Calculated properties

Compound & Space group & Case & Theory & Volume per atom [Å³ per atom] \\
\hline
germanium carbide & P21/m, monoclinic & at 2.5 GPa & DFT (r2SCAN) & 11.8 \\
ScNbMn4 & P4/mmm & - & DFT (PBEsol) & 13.2 \\